Simulation summary

SrOF (C2/m) by r2SCAN+D3(BJ) → min. optical phonon freq. at Γ (imag. as negative) 90.90 1/cm, mean clamped-ion dielectric constant 2.518, n_∞ (orientational average) 1.587
SrPdZn₄ (F4̄3m) by DFT (PBEsol) → min. optical phonon freq. at Γ (imag. as negative) 72.21 1/cm